Computed values

Q: What does PET-OMat-S (machine-learned potential) give for tetragonal Co4FePt4 (I4/mmm, No. 139)?
A: The c44 is 126.6 GPa, the Poisson's ratio (Voigt–Reuss–Hill average) is 0.216, the longitudinal sound speed in the polycrystalline material is 4.009 km s⁻¹, the v_t (polycrystal) is 2.414 km s⁻¹ and the Debye temperature from elastic wave velocities is 336.2 K.

Task: estimate the DFT-r2SCAN result for rhombohedral BeHg3S2Te2 (R3m, No. 160).
Answer: c44 10.04 GPa, Poisson's ratio (Voigt–Reuss–Hill average) 0.370, longitudinal sound speed in the polycrystalline material 3.154 km s⁻¹, v_t (polycrystal) 1.433 km s⁻¹ and Debye temperature from elastic wave velocities 159.7 K

Task: estimate the MACE-MPA-0 (machine-learned potential) result for rhombohedral Al2Co3Nb3 (R32, No. 155).
Answer: c44 44.27 GPa, Poisson's ratio (Voigt–Reuss–Hill average) 0.406, longitudinal sound speed in the polycrystalline material 5.763 km s⁻¹, v_t (polycrystal) 2.296 km s⁻¹ and Debye temperature from elastic wave velocities 317.4 K

Q: What does PET-OMat-S (machine-learned potential) give for tetragonal Lu4Se3Si (I4/mmm, No. 139)?
A: The c44 is 26.47 GPa, the Poisson's ratio (Voigt–Reuss–Hill average) is 0.261, the longitudinal sound speed in the polycrystalline material is 3.925 km s⁻¹, the v_t (polycrystal) is 2.233 km s⁻¹ and the Debye temperature from elastic wave velocities is 260.9 K.

Q: What does MACE-MPA-0 (machine-learned potential) give for tetragonal Ag2AlGaS4 (I-42m, No. 121)?
A: The c44 is 24.72 GPa, the Poisson's ratio (Voigt–Reuss–Hill average) is 0.350, the longitudinal sound speed in the polycrystalline material is 4.573 km s⁻¹, the v_t (polycrystal) is 2.199 km s⁻¹ and the Debye temperature from elastic wave velocities is 263.2 K.

Q: What does MACE-MPA-0 (machine-learned potential) give for tetragonal BaIrPtSi2 (I-4m2, No. 119) (remark: doubtful: it relaxed to a cell whose proportions differ from the given one's by over 8%)?
A: The c44 is 44.56 GPa, the Poisson's ratio (Voigt–Reuss–Hill average) is 0.267, the longitudinal sound speed in the polycrystalline material is 3.512 km s⁻¹, the v_t (polycrystal) is 1.979 km s⁻¹ and the Debye temperature from elastic wave velocities is 236.1 K.

Task: estimate the PET-OMat-S (machine-learned potential) result for tetragonal Ge2Hf2Mo (P4/mbm, No. 127).
Answer: c44 112.3 GPa, Poisson's ratio (Voigt–Reuss–Hill average) 0.246, longitudinal sound speed in the polycrystalline material 5.012 km s⁻¹, v_t (polycrystal) 2.907 km s⁻¹ and Debye temperature from elastic wave velocities 369.4 K

Q: What does PET-OMAD-S (machine-learned potential) give for tetragonal Al5NbW2 (I4/mmm, No. 139) (using the Ti2NbAl5 cell parameters)?
A: The c44 is 82.65 GPa and the Poisson's ratio (Voigt–Reuss–Hill average) is 0.322.

Q: What does PET-OMat-S (machine-learned potential) give for hexagonal Cu2SY2 (P-6m2, No. 187)?
A: The c44 is 21.10 GPa, the Poisson's ratio (Voigt–Reuss–Hill average) is 0.354, the longitudinal sound speed in the polycrystalline material is 4.542 km s⁻¹, the v_t (polycrystal) is 2.160 km s⁻¹ and the Debye temperature from elastic wave velocities is 263.7 K.

Q: What does MACE-MPA-0 (machine-learned potential) give for tetragonal Co4Ir3Pt (P4mm, No. 99)?
A: The c44 is 148.9 GPa, the Poisson's ratio (Voigt–Reuss–Hill average) is 0.301, the longitudinal sound speed in the polycrystalline material is 5.208 km s⁻¹, the v_t (polycrystal) is 2.781 km s⁻¹ and the Debye temperature from elastic wave velocities is 393.3 K.

Q: What does MACE-MPA-0 (machine-learned potential) give for rhombohedral CuGeO3 (R3c, No. 161)?
A: The c44 is 42.27 GPa, the Poisson's ratio (Voigt–Reuss–Hill average) is 0.355, the longitudinal sound speed in the polycrystalline material is 6.410 km s⁻¹, the v_t (polycrystal) is 3.039 km s⁻¹ and the Debye temperature from elastic wave velocities is 473.2 K.

Q: What does PET-OMat-S (machine-learned potential) give for rhombohedral Fe6GaIr (R-3m, No. 166)?
A: The c44 is 54.05 GPa, the Poisson's ratio (Voigt–Reuss–Hill average) is 0.303, the longitudinal sound speed in the polycrystalline material is 4.770 km s⁻¹, the v_t (polycrystal) is 2.537 km s⁻¹ and the Debye temperature from elastic wave velocities is 364.9 K.

Task: estimate the SevenNet-l3i5 (machine-learned potential) result for trigonal MnO6SSr (P312, No. 149).
Answer: c44 35.72 GPa, Poisson's ratio (Voigt–Reuss–Hill average) 0.299, longitudinal sound speed in the polycrystalline material 6.329 km s⁻¹, v_t (polycrystal) 3.388 km s⁻¹ and Debye temperature from elastic wave velocities 487.4 K

Task: estimate the SevenNet-l3i5 (machine-learned potential) result for tetragonal Co3MoSi2 (P4/mmm, No. 123) (using the MoRu3Si2 cell parameters).
Answer: c44 40.32 GPa, Poisson's ratio (Voigt–Reuss–Hill average) 0.374, longitudinal sound speed in the polycrystalline material 3.544 km s⁻¹, v_t (polycrystal) 1.591 km s⁻¹ and Debye temperature from elastic wave velocities 224.5 K

Q: What does PET-MAD-S 1.6 (machine-learned potential) give for rhombohedral Al8Pt6Si (R-3, No. 148)?
A: The c44 is 78.28 GPa, the Poisson's ratio (Voigt–Reuss–Hill average) is 0.281, the longitudinal sound speed in the polycrystalline material is 4.989 km s⁻¹, the v_t (polycrystal) is 2.751 km s⁻¹ and the Debye temperature from elastic wave velocities is 363.1 K.

Q: What does SevenNet-l3i5 (machine-learned potential) give for trigonal AsCr2Te6 (P-31m, No. 162) (remark: doubtful: it relaxed to a cell whose proportions differ from the given one's by over 8%)?
A: The c44 is 4.75 GPa, the Poisson's ratio (Voigt–Reuss–Hill average) is 0.332, the longitudinal sound speed in the polycrystalline material is 2.164 km s⁻¹, the v_t (polycrystal) is 1.084 km s⁻¹ and the Debye temperature from elastic wave velocities is 119.1 K.

Q: What does PET-OMat-S (machine-learned potential) give for Y2Pt4MgGa (P-3m1)?
A: The c44 is 43.75 GPa, the Poisson's ratio (Voigt–Reuss–Hill average) is 0.332, the longitudinal sound speed in the polycrystalline material is 3.913 km s⁻¹, the v_t (polycrystal) is 1.961 km s⁻¹ and the Debye temperature from elastic wave velocities is 243.8 K.

Q: What does DFT-PBEsol give for tetragonal Ag3Ga2Se6Tl (I-4, No. 82)?
A: The c44 is 21.34 GPa, the Poisson's ratio (Voigt–Reuss–Hill average) is 0.368, the longitudinal sound speed in the polycrystalline material is 3.554 km s⁻¹, the v_t (polycrystal) is 1.625 km s⁻¹ and the Debye temperature from elastic wave velocities is 185.0 K.

Q: What does PET-OMAD-S (machine-learned potential) give for tetragonal BeHgSe4Sn (I-4, No. 82)?
A: The c44 is 29.66 GPa, the Poisson's ratio (Voigt–Reuss–Hill average) is 0.275, the longitudinal sound speed in the polycrystalline material is 3.215 km s⁻¹, the v_t (polycrystal) is 1.790 km s⁻¹ and the Debye temperature from elastic wave velocities is 202.4 K.

Task: estimate the DFT-PBEsol result for trigonal Cd4S2SeTe (P3m1, No. 156).
Answer: c44 12.86 GPa, Poisson's ratio (Voigt–Reuss–Hill average) 0.370, longitudinal sound speed in the polycrystalline material 3.668 km s⁻¹, v_t (polycrystal) 1.665 km s⁻¹ and Debye temperature from elastic wave velocities 184.9 K

Q: What does MACE-MPA-0+D3(BJ) (machine-learned potential) give for Cu2AlGaO4 (R-3m)?
A: The c44 is 33.29 GPa, the Poisson's ratio (Voigt–Reuss–Hill average) is 0.322, the longitudinal sound speed in the polycrystalline material is 6.649 km s⁻¹, the v_t (polycrystal) is 3.405 km s⁻¹ and the Debye temperature from elastic wave velocities is 517.2 K.

Q: What does MACE-MPA-0 (machine-learned potential) give for tetragonal GeO4W (P-42_1m, No. 113)?
A: The c44 is 99.35 GPa, the Poisson's ratio (Voigt–Reuss–Hill average) is 0.281, the longitudinal sound speed in the polycrystalline material is 6.157 km s⁻¹, the v_t (polycrystal) is 3.396 km s⁻¹ and the Debye temperature from elastic wave velocities is 506.1 K.

Q: What does PET-MAD-S 1.6 (machine-learned potential) give for tetragonal Hf5Pt3 (P-4m2, No. 115)?
A: The c44 is 20.60 GPa, the Poisson's ratio (Voigt–Reuss–Hill average) is 0.374, the longitudinal sound speed in the polycrystalline material is 3.550 km s⁻¹, the v_t (polycrystal) is 1.593 km s⁻¹ and the Debye temperature from elastic wave velocities is 202.3 K.

Q: What does DFT-r2SCAN give for CaNiO (P42/mmc)?
A: The c44 is 38.23 GPa, the Poisson's ratio (Voigt–Reuss–Hill average) is 0.284, the longitudinal sound speed in the polycrystalline material is 6.320 km s⁻¹, the v_t (polycrystal) is 3.471 km s⁻¹ and the Debye temperature from elastic wave velocities is 473.6 K.

Task: estimate the SevenNet-l3i5 (machine-learned potential) result for rhombohedral Ru3Sn4 (R-3m, No. 166).
Answer: c44 20.66 GPa, Poisson's ratio (Voigt–Reuss–Hill average) 0.413, longitudinal sound speed in the polycrystalline material 3.915 km s⁻¹, v_t (polycrystal) 1.509 km s⁻¹ and Debye temperature from elastic wave velocities 189.7 K

Q: What does PET-OMat-S (machine-learned potential) give for rhombohedral GeSi5 (R32, No. 155)?
A: The c44 is 49.91 GPa, the Poisson's ratio (Voigt–Reuss–Hill average) is 0.206, the Vickers hardness H_V from an empirical formula is 8.728 GPa, the longitudinal sound speed in the polycrystalline material is 7.439 km s⁻¹, the v_t (polycrystal) is 4.525 km s⁻¹ and the Debye temperature from elastic wave velocities is 540.4 K.

Task: estimate the PET-MAD-S 1.6 (machine-learned potential) result for hexagonal AlB8Mg3 (P6/mmm, No. 191).
Answer: c44 71.31 GPa, Poisson's ratio (Voigt–Reuss–Hill average) 0.163, longitudinal sound speed in the polycrystalline material 10.07 km s⁻¹, v_t (polycrystal) 6.390 km s⁻¹ and Debye temperature from elastic wave velocities 1004 K

Task: estimate the PET-OMat-S (machine-learned potential) result for D022 VAl3 (I4/mmm).
Answer: c44 94.73 GPa, Poisson's ratio (Voigt–Reuss–Hill average) 0.204, longitudinal sound speed in the polycrystalline material 8.022 km s⁻¹, v_t (polycrystal) 4.890 km s⁻¹ and Debye temperature from elastic wave velocities 656.2 K

Q: What does DFT-PBEsol give for tetragonal Ge3SeTe2 (I4/mmm, No. 139)?
A: The c44 is 27.72 GPa, the median energy of optical excitations is 1.156 eV, the Poisson's ratio (Voigt–Reuss–Hill average) is 0.195, the longitudinal sound speed in the polycrystalline material is 4.357 km s⁻¹, the v_t (polycrystal) is 2.682 km s⁻¹ and the Debye temperature from elastic wave velocities is 303.9 K.

Task: estimate the EAM (force field) result for Ti5Cu3Pt2 (P3m1).
Answer: c44 34.78 GPa, Poisson's ratio (Voigt–Reuss–Hill average) 0.360, longitudinal sound speed in the polycrystalline material 4.408 km s⁻¹, v_t (polycrystal) 2.059 km s⁻¹ and Debye temperature from elastic wave velocities 278.2 K

Task: estimate the DFT-r2SCAN result for L12 LuPd3.
Answer: c44 82.02 GPa, Poisson's ratio (Voigt–Reuss–Hill average) 0.319, longitudinal sound speed in the polycrystalline material 4.339 km s⁻¹, v_t (polycrystal) 2.239 km s⁻¹ and Debye temperature from elastic wave velocities 292.1 K

Task: estimate the PET-OMat-S (machine-learned potential) result for tetragonal CaMnP2V (I-4m2, No. 119).
Answer: c44 40.72 GPa, Poisson's ratio (Voigt–Reuss–Hill average) 0.271, longitudinal sound speed in the polycrystalline material 4.763 km s⁻¹, v_t (polycrystal) 2.670 km s⁻¹ and Debye temperature from elastic wave velocities 345.6 K